Calculated properties

the reaction Rh(EtCp)(chd)* + O* → Rh(cyclo[C(CHCH3)CHCHCHCH])(chd)* + OH* on Rh(111) precovered with 7.6 O per nm², 1.57 nm² cell, chd: 1,3-cyclohexadiene; harmonic transition-state theory on rev-vdW-DF2 (remark: this method missed its lab check on clean surfaces' barriers; the layer rearranges into a lower form than its reference; includes a transfer of charge that depends on the cell, and is probably overstated; the layer has a lower arrangement that the search missed; the search may have missed a lower arrangement of the layer; may be too fast, as any rise to the separated fragments isn't counted); 200 °C forward rate constant per site at unit coverages, log10(k/s⁻¹): 5.1; 300 °C forward rate constant per site at unit coverages, log10(k/s⁻¹): 6.5; 400 °C forward rate constant per site at unit coverages, log10(k/s⁻¹): 7.5
decomposition of surface-bound SiH$_4$ to surface-bound SiH$_3$ and H on Ru(10$\bar{1}$5) with 8.9 coadsorbed O atoms per nm², 1.35 nm² cell; harmonic transition-state theory on optB88-vdW//rev-vdW-DF2 (remark: the same calculation in rev-vdW-DF2 missed its lab check on clean surfaces' barriers; the layer rearranges into a higher form than its reference, and a lower one may exist; it may split as it lands; the search may have missed a lower arrangement of the layer; the saddle is mainly another motion than the bond's breaking); log10 of the forward rate coefficient in s⁻¹ at 200 °C: 10.7; log10 of the forward rate coefficient in s⁻¹ at 300 °C: 10.9; log10 of the forward rate coefficient in s⁻¹ at 400 °C: 11.1
the reaction cyclo[CCHCHCHCHCH]* → cyclo[CCCHCHCHCH]* + H* on Ir(100); harmonic transition-state theory on RPBE//rev-vdW-DF2; log10 of the forward rate coefficient in s⁻¹ at 200 °C: 11.6; log10 of the forward rate coefficient in s⁻¹ at 300 °C: 11.9; log10 of the forward rate coefficient in s⁻¹ at 400 °C: 12.2; base-10 logarithm of the per-site reverse rate constant in s⁻¹ at 300 °C and unit coverages: 6.9